At the one-shot HSE06 on r2SCAN+rVV10 orbitals and geometries level, an unsupported 6-cation-layer (100) slab cleaved from ferroelectric o-ZrO₂ (Pca21) (polar axis along c, 1×2 supercell, clean surfaces, 1 Mg substituting for Zr in the outermost cation layer, 1 O vacancy, both per 51 Å² supercell) (remark: the same calculation in r2SCAN+rVV10 missed its lab check; the doped film is only metastable; the doped film is only metastable with the dopants in the middle; includes a rearrangement of a face with the dopants in the middle) shows a segregation energy from the film center, negative if favorable of -1.268 eV per Mg.